HfO₂(1̄11) (monoclinic, fluorinated, F coverage 18.3 nm⁻²), surface Hf atom (bonded to 4 F and 4 O; 2.2 Å below the adsorbate-free surface's top heavy atom) beside intact adsorbed WF6, 0.76 nm⁻² coverage | HSE06 ΔSCF on r2SCAN+rVV10 geometries (remark: its lab check passed, but had no case like this; the surface is metastable, as it has a lower form; a bond of the surface opens; less sure for a transition metal in a compound) | Hf 4f7/2 BE shift from the substrate signal: 1.06 eV